Ti5C3P2 [R-3m, No. 166], neutral H interstitial defect, 40-site supercell / GGA-PBEsol / DOS within ~0.4 eV of EF 0.402 states/eV per atom
VTi2Hf2N5 [R-3m, No. 166], P incorporated on the N sublattice (next to 6 Hf), with 20% phosphorus / r²SCAN / DOS within ~0.4 eV of EF 0.528 states/eV per atom
WTi2Hf3 [Cmmm, No. 65] / DFT-LDA / DOS within ~0.4 eV of EF 1.529 states/eV per atom
Sc9Mg3O2 [P-3m1, No. 164] / HSE12s / DOS within ~0.4 eV of EF 0.719 states/eV per atom
Ga3Rh2Ru [P-3m1, No. 164], neutral Ru monovacancy, 36-site supercell / r²SCAN / DOS within ~0.4 eV of EF 0.265 states/eV per atom
1T-NbS2 [P-3m1], N substituting for S, 1 in 18 / OFR2 / DOS within ~0.4 eV of EF 0.453 states/eV per atom
beta-Nb2C [P-31m] / HSEsol+SOC / DOS within ~0.4 eV of EF 0.323 states/eV per atom
CoRhSrSi2 [I-4m2, No. 119], neutral Co monovacancy, 25-site supercell / DFT-LDA / DOS within ~0.4 eV of EF 0.454 states/eV per atom
Bi2RuNaO6 [R3, No. 146], S incorporated on the O sublattice (3-fold site), 1 out of 18 / r²SCAN / DOS within ~0.4 eV of EF 0.474 states/eV per atom
Mg2Pd3Sn2 [R3m], neutral Sn vacancy (11-fold site), 28-atom cell / GGA-PBEsol / DOS within ~0.4 eV of EF 0.332 states/eV per atom
L12 GaFe3 / GAM / DOS within ~0.4 eV of EF 0.608 states/eV per atom / spin polarization near the Fermi level -54.25 % / largest single-site spin moment (m_max) 2.481 μ_B; vs measured: GaFe3 (Fm-3m): ordered moment 1.5 μB (for Fe, 298 K, site A)
Mo3B2 [P4/mbm], Ge substituting for Mo (6-fold site), 4.17% Ge / r2SCAN-L / DOS within ~0.4 eV of EF 0.519 states/eV per atom
Ta4MoCr [P4/mmm] / OFR2 / DOS within ~0.4 eV of EF 1.043 states/eV per atom
ordered Fe2Se1.5S1.5 [R32, No. 155] / GGA-PBEsol / DOS within ~0.4 eV of EF 0.824 states/eV per atom / spin polarization near the Fermi level -23.54 % / largest single-site spin moment (m_max) 0.649 μ_B
L12 PtFe3 [Pm-3m, No. 221] / GAM / DOS within ~0.4 eV of EF 0.972 states/eV per atom / spin polarization near the Fermi level -77.34 % / largest single-site spin moment (m_max) 2.976 μ_B; vs measured: ordered moment 2.7 μB (Cu3Au type, for Fe, 4.2 K, atomically ordered)
Ga3Zn3Mg10 [P-62m, No. 189], neutral Zn-on-Ga antisite, 32-site supercell / SCAN / DOS within ~0.4 eV of EF 0.365 states/eV per atom
GaAuSc [P-6m2, No. 187], Si incorporated on the Ga sublattice, 1 out of 12 / r²SCAN (remark: doubtful) / DOS within ~0.4 eV of EF 0.456 states/eV per atom
ordered Zr0.625Ti0.375N [P4/mmm, No. 123], Nb incorporated on the Zr sublattice (site 3 of 3), with 20% niobium / WC / DOS within ~0.4 eV of EF 0.390 states/eV per atom
Ta3W2N5 [Amm2], neutral N vacancy (site 1 of 5), 50-atom cell / r²SCAN / DOS within ~0.4 eV of EF 0.288 states/eV per atom
BaSnZnSb2 [Cc], Se substituting for Sb (8-fold site), 1 in 12 / HSE / DOS within ~0.4 eV of EF 0.140 states/eV per atom
Pt2Nb [Immm, No. 71], Cd incorporated on the Pt sublattice, 1 out of 18 / r²SCAN / DOS within ~0.4 eV of EF 0.521 states/eV per atom
Sn2InPd3 [Cmcm, No. 63] / GGA-PBEsol / DOS within ~0.4 eV of EF 0.441 states/eV per atom
Zn4Au3Ba2Ge [P-4m2, No. 115], neutral Au-on-Zn antisite (site 1 of 3), 30-site supercell / GGA-PBEsol / DOS within ~0.4 eV of EF 0.448 states/eV per atom
In3Sr2 [C2/m, No. 12], Ag incorporated on the In sublattice (9-fold site), 1 out of 18 / HSE / DOS within ~0.4 eV of EF 0.580 states/eV per atom